DFT results

1. bare W(110) slab, reaction [C4H9S]* + Hf(OtBu)4 → OtBu* + [C4H9S]Hf(OtBu)3 (Hf(OtBu)4 = tetrakis(tert-butoxo)hafnium) at a full inhibitor layer of butanethiol (bound by BuSH → C4H9S* + ½ H2; 6.1 per nm²), less one molecule per cell,, at a gas pressure of 10 Pa, in a 1.48 nm² simulation cell: transition-state theory on rev-vdW-DF2//r²SCAN+rVV10 (remark: not checked against measurements; from a constrained structure, not a true saddle; the reference layer relaxed to a lower form; with estimated vibrations) log10[k(250 °C)/s⁻¹] for the adsorbed precursor state reacting -75.8
2. a-HfO₂ with an OH site density of 6.7 sites/nm², reaction O-H* + HfCp(NMe2)3 → O-Hf(C5H5)(NMe2)2* + HNMe2 (HfCp(NMe2)3 = (cyclopentadienyl)tris(dimethylamido)hafnium) at a full inhibitor layer of acetic acid (bound by AcOH + OH* → C2H3O2* + H2O; 6.7 per nm²), less one molecule per cell,, at a gas pressure of 10 Pa, in a 1.19 nm² simulation cell: transition-state theory on r²SCAN+rVV10 (remark: not checked against measurements; a surface atom is drawn up, over an unknown barrier; from a constrained structure, not a true saddle; one patch of a glass that a learned potential made; the inhibitors move aside, over an unknown barrier; the top may be a constrained point on the way into the layer; with estimated vibrations) Ea(from adsorbed state, 250 °C) in the Arrhenius rate law 2.00 eV, log10[k(250 °C)/s⁻¹] for the adsorbed precursor state reacting -11.2, log10 of the reaction probability at 250 °C -23.9
3. bare Cu(110) slab, tricarbonyl(trimethylenemethane)ruthenium adsorbed on a full inhibitor layer of aniline (bound by aniline → C6H6N* + ½ H2; 3.7 per nm²), at a gas pressure of 10 Pa, in a 1.08 nm² simulation cell: transition-state theory on optB88-vdW//r²SCAN+rVV10 (remark: not checked against measurements; with estimated vibrations) log₁₀ of the equilibrium fractional surface coverage of the undissociated molecule at 250 °C, reactions excluded -7.2
4. pristine (100) surface of TiN, bis(1-dimethylamino-2-propoxo)copper adsorbed on a full inhibitor layer of aniline (bound by aniline → C6H6N* + ½ H2; 4.5 per nm²), 1.78 nm² supercell: transition-state theory on optB88-vdW//r²SCAN+rVV10 (remark: not checked against measurements; its electronic state is in doubt; with estimated vibrations) log10[k_des,mol (s⁻¹)] at 150 °C 9.0, log10[k_des,mol (s⁻¹)] at 250 °C 11.0, log10[k_des,mol (s⁻¹)] at 350 °C 12.3